Computed values

CuInSiTe4(001) surface in No. 82, terminated by a half layer of Te over CuIn, from the bulk band edges
functional: r²SCAN+rVV10
VBM depth below vacuum: 4.73 eV